formula  space group  case  theory  n(589 nm, HSE06)  HSE06 birefringence at 589 nm
ilmenite-type LiNbO3  R-3  wavelength: 589  HSE06 hybrid DFT  2.07  0.238
rosiaite-type lead metaantimonate  -  wavelength: 589  HSE06 hybrid DFT  1.99  0.000
ordered Mg0.5Zn0.5O  No. 156  wavelength: 589  HSE06 hybrid DFT  1.77  0.001
O3-ScNaO2  -  wavelength: 589  HSE06 hybrid DFT  1.84  0.102
PbSrGeO4  No. 19  wavelength: 589  HSE06 hybrid DFT  1.96  0.010
monoclinic gallium(III) oxide  -  wavelength: 589  HSE06 hybrid DFT  1.86  0.023
Ti2Si2O7  C2/m  wavelength: 589  HSE06 hybrid DFT  1.82  0.088